Q: What does PBEsol+SOC give for KAgBr2 (No. 123) (superlattice with 1/1 periodicity)?
A: The mean electron mass is 0.23 m_e.

Task: estimate the WC result for SnGeS4 (I-4) (1 + 1 superlattice).
Answer: mean electron mass 0.33 m_e

Q: What does PBEsol give for cubic CaSiO3 perovskite (Pm-3m)?
A: The mean electron mass is 0.38 m_e.

Task: estimate the r²SCAN-L result for Cs2Tl2NiPdSe4 (Pmm2) (1 + 1 superlattice).
Answer: mean electron mass 0.74 m_e

Q: What does r2SCAN give for AlGaSSe2 (No. 25) (superlattice with 2/2 periodicity) (remark: doubtful)?
A: The mean electron mass is 0.57 m_e.

Q: What does PBEsol+D3(BJ) give for In3GaTeSeS2 (No. 6) (superlattice with 1/1 periodicity) (remark: doubtful)?
A: The mean electron mass is 0.34 m_e.

Task: estimate the PBEsol result for Ca2CdZnSe2S2 (No. 6) (superlattice with 2/2 periodicity).
Answer: mean electron mass 0.22 m_e

Task: estimate the HSE06 result for MgGeSbAs (No. 81) (superlattice with 2/2 periodicity).
Answer: mean electron mass 0.10 m_e

Task: estimate the PBEsol result for delafossite AgScO2 (No. 166).
Answer: mean electron mass 0.59 m_e

Task: estimate the PBEsol result for chalcopyrite zinc silicon arsenide (remark: doubtful).
Answer: mean electron mass 0.34 m_e

Task: estimate the r2SCAN result for Ca2MoWO8 (P2/c) (2 + 2 superlattice).
Answer: mean electron mass 3.39 m_e

Q: What does PBEsol give for Cd3Zn3S2Te4 (No. 6) (remark: doubtful: the gap is so narrow that the bands may be inverted)?
A: The mean electron mass is 0.07 m_e.